Crystal; Symmetry; System; Method; Remark; Result; expt.
K₂TaNbO₆; Imm2; -1% biaxial strain in the (010) plane; DFT-HSE06; doubtful: the cell's symmetry or starting geometry may have kept it from a lower structure; theoretical band gap 3.14 eV; unstrained KTa0.5Nb0.5O3 (alloy): band gap = 3.6 eV
MoRh; P6̄m2; -; DFT-PBEsol; without LO-TO splitting; highest zone-center phonon frequency 211 cm-1; -
CdMg₂O₃; P3m1; -; DFT-r2SCAN; -; volume 13.2 Å³/atom; -
Zn2SnSiAs4; I-42m; at 0.5 GPa; DFT-r2SCAN; without LO-TO splitting; highest zone-center phonon frequency 411 cm-1; -
FePO; P21/c; -; DFT-PBEsol; -; lowest optical phonon at the zone centre (negative if imaginary) -42.12 cm⁻¹; -
In₃Ga₄SbAs₆; Cm; -; DFT-r2SCAN; -; "density 5.465 g/cm³; mean distance to the nearest neighbour 2.514 Å; lattice constant a 18.33 Å; lattice constant b 4.177 Å; lattice constant c 10.22 Å; β of the conventional cell 111.9 °"; -
LiMgTlO₃; Imm2; -; DFT-r2SCAN; -; volume 11.1 Å³/atom; -
K₃NaMoWO₈; P3m1; -0.5% uniaxial strain along [11-20]; DFT-HSE06; -; "lattice constant a 6.096 Å; lattice constant c 7.686 Å; density 3.692 g/cm³; mean distance to the nearest neighbour 2.003 Å; shortest distance from Mo to its first shell of neighbours 1.744 Å; longest distance from Mo to its first shell of neighbours 1.761 Å"; -
ZnGa₄P₄S; R3m; +0.5% biaxial strain in the (11-20) plane; DFT-r2SCAN; without LO-TO splitting; highest zone-center phonon frequency 381 cm-1; -
Sr₂Sb₂O₂S₃; C2/m; -; DFT (LDA); doubtful: it includes the strain energy of another functional's geometry; formation energy -1.75 eV/atom; -
ZnZrRuRh; F4̄3m; -; DFT-r2SCAN; -; volume 15.3 Å³/atom; -
HgMg₃S₂Te₂; R3m; -; DFT-HSE06; -; "theoretical smallest direct gap 1.038 eV; hole mass (harmonic mean over directions) 0.279 m_e"; -
RbScO₂; P6₃/mmc; at 6 GPa; GW (G0W0@r2SCAN); -; theoretical band gap 5.65 eV; -
CsRbOsO₂F₄; Cm; +3% biaxial strain in the (001) plane, other dimensions held; MS2; -; theoretical band gap 1.69 eV; -
Sr₂Y₂CuAgSe₆; Amm2; -; DFT-r2SCAN; without LO-TO splitting; highest zone-center phonon frequency 201 cm-1; -
BaNi₂Cd; R3̄m; -; DFT-r2SCAN; -; volume 22.9 Å³/atom; -